formula  symmetry  theory  mean distance from Nb to its 5 nearest neighbours [Å]
CaMgNbN3  C2, monoclinic  HSE06  2.048